Simulation summary

Calculations on a substitutional In impurity (InAg) in Ag (Fm-3m, no. 225) (substitution level 1/27) with r²SCAN yield a lattice constant a of 4.118 Å, a mean distance from the doped site to its 12 nearest neighbours of 2.930 Å and a change in volume per atom of 1.074 %.
Calculations on Ga replacing Mn (GaMn) in CsLiMnTe<sub>2</sub> (I-4m2, no. 119) (substitution level 1/5) with r²SCAN (remark: not the ground state) yield a lattice constant a of 4.608 Å, a lattice constant c of 15.63 Å, a mean distance from the doped site to its 4 nearest neighbours of 2.828 Å and a change in volume per atom of 0.267 %.